Simulation summary

With rev-vdW-DF2, we obtain for the TS for inward diffusion of H into FM Co(0001) (Γ_H = 14.7 nm⁻² (7 atoms per cell), only the most weakly bound adatom displaced, between the most stable site 0–2.15 Å deep and the most stable site 2.15–4.3 Å deep) a height of H above the clean surface's top atoms of -1.19 Å, a distance from H to the nearest Co of 1.55 Å, a distance from H to the nearest other H of the layer of 2.63 Å, a Bader charge of H of -0.23 e and a change in the slab's magnetic moment of -2.5 μB.